Computed values

1. Ta5VSe4 (No. 65): vdW-DF-C09 (remark: doubtful) mean density of states in a window of roughly ±0.4 eV centred on E_F 0.519 states/eV per atom